| Crystal | Space group | Method | Result |
|---|---|---|---|
| C14H10BrN3O3 | No. 1 | r2SCAN+rVV10 | average net Bader charge per C atom 0.16 e; average net Bader charge per H atom 0.14 e; average net Bader charge per O atom -0.75 e; average net Bader charge per N atom -0.44 e; average net Bader charge per Br atom -0.07 e |
| Ti3W2O12 | Pbcn | r²SCAN | avg. Bader vol. (Ti) 8.7 Å3; avg. Bader vol. (W) 8.6 Å3; avg. Bader vol. (O) 17.6 Å3 |
| Ta3VW2 | No. 123 | r²SCAN | density 16 g cm⁻³ |
| BaNiAl6 | No. 123 | r²SCAN | principal EFG component V_zz at the Ba site 5.00 ×10²¹ V/m²; η of the EFG at Ba 0.00; absolute value of eQV_zz/h at the barium nucleus 28.5 MHz; highest-frequency Ba NQR line 14.3 MHz; principal EFG component V_zz at the Ni site -0.97 ×10²¹ V/m²; η of the EFG at Ni 0.00 |